Simulation summary

SbAsSe<sub>4</sub> (P1, #1)
functional: r2SCAN+rVV10
calculated energy gap: 1.03 eV

ordered Hg<sub>0.5</sub>Zn<sub>0.5</sub>Se (C2/c, #15)
functional: DFT (r2SCAN)
enthalpy of formation: -0.49 eV per atom

Fe3IrO6 (Ia-3)
functional: hybrid DFT (HSE06)
enthalpy of formation: -1.45 eV per atom

Y<sub>2</sub>NbO<sub>5</sub> (yttrium niobium oxide) (P-1, #2)
functional: DFT (r2SCAN)
D<sub>calc</sub>: 4.43 g/cm^3
decomposition energy ΔE<sub>d</sub> (compound minus competing phases): 320 meV atom⁻¹
E<sub>coh</sub>: 6.83 eV per atom

Fe<sub>4</sub>Ni<sub>3</sub>PtSi<sub>16</sub> (iron nickel platinum silicide) (P-4m2, #115)
functional: DFT (r2SCAN)
cell volume per atom: 13.1 Å3/atom

MoSi2-type Al<sub>2</sub>Fe (I4/mmm, #139), no spin
functional: DFT (r2SCAN)
shear modulus of elasticity: 132 GPa
Young's modulus of elasticity: 312 GPa

Mg3O2 (P-3m1)
functional: DFT (r2SCAN)
enthalpy of formation: -2.35 eV per atom

Mo<sub>3</sub>CoP<sub>4</sub> (molybdenum cobalt phosphide) (Pnnm, #58)
functional: r2SCAN+rVV10
enthalpy of formation: -0.56 eV per atom

NiSi<sub>2</sub>S<sub>5</sub> (P2<sub>1</sub>, #4)
functional: r2SCAN+rVV10
magnetic moment: 0.00 μB per atom

Mo<sub>9</sub>Ge (molybdenum germanide) (P-1, #2)
functional: DFT (r2SCAN)
enthalpy of formation: -0.01 eV per atom

CaCuZnMnSe4 (P3m1)
functional: DFT (r2SCAN)
cell volume per atom: 22.9 Å3/atom

Ag<sub>3</sub>VO<sub>4</sub> (silver vanadium oxide) (Cmcm, #63)
functional: hybrid DFT (HSE06)
enthalpy of formation: -1.14 eV per atom

AlGe<sub>5</sub>Bi<sub>2</sub> (Cm, #8)
functional: r2SCAN+rVV10
D<sub>calc</sub>: 6.58 g/cm^3
decomposition energy ΔE<sub>d</sub> (compound minus competing phases): 50 meV atom⁻¹
E<sub>coh</sub>: 3.59 eV per atom
Fermi-level density of states: 0.10 per eV per atom

LiNO3 (P4332)
functional: DFT (r2SCAN)
D<sub>calc</sub>: 1.37 g/cm^3
decomposition energy ΔE<sub>d</sub> (compound minus competing phases): 42 meV atom⁻¹
E<sub>coh</sub>: 3.96 eV per atom
lab value: LiNO3 (hexagonal, R-3c): density 2.38 g/cm³

Y4O5 (C2)
functional: r2SCAN+rVV10
calculated E<sub>g</sub> (direct): 0.39 eV

half-Heusler CuMnSb
functional: DFT (r2SCAN)
magnetic moment: 0.00 μB per atom